First-principles data

v2-sregTM predicts that intermetallic NbPt9Ga2 (P4/mmm) has a density of states within about 0.4 eV of the Fermi level of 0.451 states/eV per atom.
r2SCAN meta-GGA gives intermetallic W2Ni5Pt (P-4m2) (two widely spaced dopants) (remark: doubtful: the average over energy may be far from the value at the Fermi level itself, and can even change the other way) a density of states within about 0.4 eV of the Fermi level of 0.364 states/eV per atom.
HSE06 hybrid DFT gives As replacing Ge in francium aluminum germanide (FrAlGe) (P4/nmm) (substitution level 1/8) a density of states within about 0.4 eV of the Fermi level of 0.101 states/eV per atom.
MS0 gives Cu replacing Au in intermetallic Mg2YAu2 (I4/mmm) (substitution level 1/10) a density of states within about 0.4 eV of the Fermi level of 0.507 states/eV per atom.
mTASK gives intermetallic Mn3IrPt11Ga (P4mm) a density of states within about 0.4 eV of the Fermi level of 0.613 states/eV per atom, a spin polarisation near the Fermi level of 9.15 % and a largest spin moment on one atom of 4.357 μB.
HSE12s predicts that titanium molybdenum selenide (TiMoSe4) (Cm) has a density of states within about 0.4 eV of the Fermi level of 0.388 states/eV per atom.
HSE06 hybrid DFT gives Ag replacing Cu in intermetallic BaCuBi (P-6m2) (substitution level 1/8) a density of states within about 0.4 eV of the Fermi level of 0.094 states/eV per atom.
GGA-PBEsol predicts that Fe replacing Co (site 3 of 3) in intermetallic RuCo6 (R-3m) (4.17% Fe-doped) has a density of states within about 0.4 eV of the Fermi level of 1.259 states/eV per atom, a spin polarisation near the Fermi level of -39.44 %, a net spin moment of the cell of 36.82 μB and a largest spin moment on one atom of 2.567 μB.
GGA-PBEsol predicts that a neutral Cu antisite on the Pt site (site 1 of 4) in intermetallic Y3Pt8Cu (Cm) (36 atoms per supercell) has a density of states within about 0.4 eV of the Fermi level of 0.564 states/eV per atom.
HSE12s predicts that Ag replacing Ca in intermetallic CaAuBi (F-43m) (substitution level 1/8) has a density of states within about 0.4 eV of the Fermi level of 0.124 states/eV per atom.
vdW-DF predicts that Y replacing La in intermetallic La3IrIn3Sn2 (P-62m) (16.7% Y-doped) has a density of states within about 0.4 eV of the Fermi level of 0.427 states/eV per atom.
r2SCAN meta-GGA predicts that Sc replacing Zr in intermetallic ZrRhGa (P-62m) (5.56% Sc-doped) (remark: doubtful: the cells may differ in a second way, such as a distortion that only some of them made, so their differences needn't come from the stated change) has a density of states within about 0.4 eV of the Fermi level of 0.511 states/eV per atom.
optB88-vdW gives intermetallic Ir6NiRu (Cmmm) a density of states within about 0.4 eV of the Fermi level of 1.107 states/eV per atom.
r2SCAN meta-GGA predicts that a neutral Te-on-P antisite in La4GePTe2 (P2/m) (32-atom cell) has a density of states within about 0.4 eV of the Fermi level of 0.346 states/eV per atom.
vdW-DF3-opt2 predicts that Mn replacing Mo (site 2 of 4) in intermetallic MoRu2 (P3m1) (8.33% Mn-doped) has a density of states within about 0.4 eV of the Fermi level of 0.922 states/eV per atom.
r2SCAN meta-GGA gives Si substituting for Al in Fe5Al (P4/mmm) (1 in 4) (remark: doubtful: it relaxed to a cell whose proportions differ from the given one's by over 8%) a density of states within about 0.4 eV of the Fermi level of 0.575 states/eV per atom, a spin polarisation near the Fermi level of -44.83 %, a net spin moment of the cell of 50.25 μB and a largest spin moment on one atom of 2.843 μB.